Calculated properties

Crystal  Case  Method  Remark  ⟨d⟩ of the stretching bonds [Å]
hydroxylated α-cristobalite SiO2(101) (single silanols, 4.9 OH/nm²)  band of the Si-O stretch of OH bonded to Hf and Si (one mode per cell) at the reacting site after the step O-HfCl(OH)2* + H2O → O-Hf(OH)3* + HCl (earlier: HfCl4 binds at O-H and loses Cl as HCl, then H2O replaces the grafted group's Cl with OH, releasing HCl (twice)), cell area 1.6 nm²  GGA-PBEsol  the product may have lower forms  1.679